Calculated properties

* tetragonal In2B3N5 (I-4m2): r²SCAN m_e* 0.23 m0